First-principles data

| formula | symmetry | functional | largest longitudinal piezoelectric stress constant [C m⁻²] | maximum longitudinal piezoelectric coefficient d_33* [pC/N] | highest piezoelectric d constant for shear deformation [pC/N] | absolute value of the hydrostatic piezoelectric charge coefficient [pC/N] | maximum longitudinal piezoelectric voltage coefficient g_33* [mV m/N] | highest thickness coupling coefficient k_t² [%] |
|---|---|---|---|---|---|---|---|---|
| CaLa3Co2O8 | Cm | r2SCAN+U and HSE06 | 0.33 | 2.3 | 3.3 | 1.5 | 12.3 | 0.2 |
| CuLa₃S₇Sn | No. 173 | DFT (r2SCAN) | 1.48 | 64.3 | 69.1 | 15.5 | 225 | 17.8 |
| FO₂Sb | No. 9 | DFT (r2SCAN) | 0.49 | 5.6 | 10.4 | 0.7 | 45.1 | 1.2 |
| FeMoO₇Sr₃ | No. 107 | r2SCAN+U and PBEsol+U | 1.51 | 15.3 | 41.6 | 4.7 | 55.4 | 5.6 |
| CuNd₃S₇Sn | No. 173 | DFT (r2SCAN) | 1.36 | 84.8 | 89.6 | 24.0 | 318 | 20.7 |
| weberite-type O₇Sm₃Ta | No. 20 | DFT (r2SCAN) | 0.14 | 0.8 | 3.1 | 0.0 | 3.9 | 0.0 |
| B₂Cu₂S₃Se | No. 5 | DFT (r2SCAN) | 0.13 | 0.8 | 2.4 | 0.2 | 9.1 | 0.1 |
| F₂MgSSr | No. 99 | DFT (r2SCAN) | 1.14 | 47.8 | 49.6 | 16.5 | 364 | 23.9 |
| BeCu₂SnTe₄ | No. 82 | r2SCAN+rVV10 and r2SCAN | 0.06 | 0.8 | 2.6 | 0.0 | 6.5 | 0.0 |
| magnesium hexafluoroantimonate (MgSb₂F₁₂) | No. 5 | r2SCAN+rVV10 and r2SCAN | 0.06 | 1.4 | 4.2 | 0.1 | 34.7 | 0.1 |
| N₅NbSr₂W | No. 36 | DFT (r2SCAN) | 0.26 | 2.5 | 6.5 | 0.6 | 21.4 | 0.5 |
| rubidium tetraperoxoniobate (Rb₃Nb(O₂)₄) | No. 121 | DFT (r2SCAN) | 0.22 | 8.8 | 28.1 | 0.0 | 120 | 1.4 |
| O₁₂S₃TiZn | No. 161 | DFT (r2SCAN) | 0.27 | 3.5 | 6.3 | 1.1 | 31.0 | 0.6 |
| InN₇P₄ | No. 31 | DFT (r2SCAN) | 0.36 | 1.3 | 2.2 | 3.6 | 11.4 | 0.4 |
| Al₂SSe₃Zn | No. 1 | DFT (r2SCAN) | 0.14 | 1.7 | 2.9 | 0.2 | 23.4 | 0.3 |
| molybdenum oxytrifluoride (MoOF₃) | No. 8 | r2SCAN+U+rVV10 and HSE06 | 5.50 | 28.7 | 30.8 | 15.2 | 72.3 | 39.1 |